First-principles data

[DFT-PBEsol] antipolar o-ZrO2 (Pbca) with uncompensated V_O on 3.12% of O sites, fully relaxed Zr32O62 supercell (remark: not checked against measurements): smallest pseudocubic lattice constant = 5.022 Å, intermediate pseudocubic lattice parameter = 5.052 Å, pseudocubic long-axis length = 5.248 Å
[DFT-r2SCAN] t-phase HfO2 (space group P42/nmc), pinned to the (011) surface mesh of the polar phase at -3% biaxial strain, own lowest-energy film orientation (remark: not checked against measurements; the tetragonal cell is distorted, and is tetragonal only on average): smallest pseudocubic lattice constant = 5.089 Å, intermediate pseudocubic lattice parameter = 5.129 Å, pseudocubic long-axis length = 5.384 Å
[DFT (LDA)] monoclinic (P21/c) ZrO2 with Ga on 6.25% of the cation sites and compensating vacancies on 1.56% of the O sites, clamped to the polar phase's (001) plane at 0% biaxial strain, in its own lowest orientation, one quasi-random Zr30Ga2O63 cell (remark: not checked against measurements): smallest pseudocubic lattice constant = 5.007 Å, intermediate pseudocubic lattice parameter = 5.197 Å, pseudocubic long-axis length = 5.236 Å
[DFT-r2SCAN] antipolar orthorhombic (Pbca) HfO2 with Sr on 3.12% of the cation sites and compensating vacancies on 1.56% of the O sites, clamped to the polar phase's (111) plane at +1% biaxial strain, in its own lowest orientation, one quasi-random Hf31SrO63 cell (remark: not checked against measurements): smallest pseudocubic lattice constant = 5.051 Å, intermediate pseudocubic lattice parameter = 5.105 Å, pseudocubic long-axis length = 5.273 Å
[DFT-PBEsol] tetragonal P42/nmc phase of ZrO2 in which aluminum replaces 12.5% of the cations, filling consecutive cation planes normal to the polar phase's b axis one at a time, and 3.12% of the oxygen atoms are removed for charge balance, fully relaxed Zr28Al4O62 supercell (remark: not checked against measurements): smallest pseudocubic lattice constant = 5.020 Å, intermediate pseudocubic lattice parameter = 5.063 Å, pseudocubic long-axis length = 5.124 Å
[r2SCAN+rVV10] tetragonal P42/nmc Hf0.5Zr0.5O2 with Sc substituting 6.25% of the cation sites and F substituting 3.12% of the anion sites, cell and ions relaxed to zero stress, single Hf15Zr15Sc2O62F2 SQS cell (remark: not checked against measurements): smallest pseudocubic lattice constant = 5.068 Å, intermediate pseudocubic lattice parameter = 5.070 Å, pseudocubic long-axis length = 5.192 Å
[r2SCAN+rVV10] Hf0.5Zr0.5O2:Mg (Pca2₁, 3.12% cation-site substitution, 1.56% of O sites vacant for charge balance), Zr16Hf15MgO63 SQS supercell, one configuration, matched to the polar phase's (001) plane at +2% biaxial strain, own lowest-energy orientation (remark: not checked against measurements): smallest pseudocubic lattice constant = 4.982 Å, intermediate pseudocubic lattice parameter = 5.139 Å, pseudocubic long-axis length = 5.346 Å
[DFT-PBEsol] Hf0.5Zr0.5O2:Ti (Pca2₁, Ti on 6.25% of cation sites), Hf15Zr15Ti2O64 SQS supercell, one configuration, matched to the polar phase's (001) plane at -1% biaxial strain, own lowest-energy orientation (remark: not checked against measurements): smallest pseudocubic lattice constant = 4.964 Å, intermediate pseudocubic lattice parameter = 5.073 Å, pseudocubic long-axis length = 5.181 Å
[r2SCAN+rVV10] tetragonal P42/nmc ZrO2 with Ga and V substituting 6.25% and 6.25% of the cations, respectively, cell and ions relaxed to zero stress, single Zr28Ga2V2O64 SQS cell (remark: not checked against measurements; the tetragonal cell is distorted, and is tetragonal only on average): smallest pseudocubic lattice constant = 5.072 Å, intermediate pseudocubic lattice parameter = 5.085 Å, pseudocubic long-axis length = 5.219 Å
[DFT (LDA)] Si-doped tetragonal Hf0.5Zr0.5O2 (P42/nmc) with 6.25% of the cation sites substituted, Hf15Zr15Si2O64 SQS supercell, one configuration, matched to the polar phase's (111) plane at -2% biaxial strain, own lowest-energy orientation (remark: not checked against measurements; the tetragonal cell is distorted, and is tetragonal only on average): smallest pseudocubic lattice constant = 5.004 Å, intermediate pseudocubic lattice parameter = 5.035 Å, pseudocubic long-axis length = 5.143 Å
[DFT-PBEsol] Yb-doped antipolar orthorhombic Pbca ZrO2 with 12.5% Yb on the cation sites and 3.12% charge-compensating O vacancies on the O sites, cell and ions relaxed to zero stress, single Zr28Yb4O62 SQS cell (remark: not checked against measurements): smallest pseudocubic lattice constant = 5.073 Å, intermediate pseudocubic lattice parameter = 5.116 Å, pseudocubic long-axis length = 5.242 Å
[DFT-PBEsol] Ge-doped tetragonal ZrO2 (P42/nmc) with 6.25% of the cation sites substituted, Zr30Ge2O64 SQS supercell, one configuration, matched to the polar phase's (001) plane at +1% biaxial strain, own lowest-energy orientation (remark: not checked against measurements; the tetragonal cell is distorted, and is tetragonal only on average): smallest pseudocubic lattice constant = 5.044 Å, intermediate pseudocubic lattice parameter = 5.083 Å, pseudocubic long-axis length = 5.332 Å
[DFT (LDA)] Cr-doped monoclinic Hf0.5Zr0.5O2 (P21/c) with Cr on 18.8% of cation sites and charge-compensating vacancies on 4.69% of O sites, cell and ions relaxed to zero stress, single Hf13Zr13Cr6O61 SQS cell (remark: not checked against measurements): smallest pseudocubic lattice constant = 5.044 Å, intermediate pseudocubic lattice parameter = 5.062 Å, pseudocubic long-axis length = 5.205 Å
[DFT-PBEsol] t-phase HfO2 (P42/nmc) with 3.12% Ni (cation-site basis) and 1.56% compensating O vacancies (O-site basis), cell and ions relaxed to zero stress, single Hf31NiO63 SQS cell (remark: not checked against measurements; the tetragonal cell is distorted, and is tetragonal only on average): smallest pseudocubic lattice constant = 5.056 Å, intermediate pseudocubic lattice parameter = 5.057 Å, pseudocubic long-axis length = 5.153 Å
[r2SCAN+rVV10] Si-doped monoclinic ZrO2 (P21/c) with 6.25% of cation sites substituted, Zr30Si2O64 SQS supercell, one configuration, matched to the polar phase's (001) plane at +2% biaxial strain, own lowest-energy orientation (remark: not checked against measurements): smallest pseudocubic lattice constant = 5.124 Å, intermediate pseudocubic lattice parameter = 5.150 Å, pseudocubic long-axis length = 5.412 Å
[r2SCAN+rVV10] tetragonal (P42/nmc) ZrO2 with Sn on 3.12% of the cation sites and uncompensated vacancies on 1.56% of the O sites, stress-free, one quasi-random Zr31SnO63 cell (remark: not checked against measurements): smallest pseudocubic lattice constant = 5.084 Å, intermediate pseudocubic lattice parameter = 5.084 Å, pseudocubic long-axis length = 5.207 Å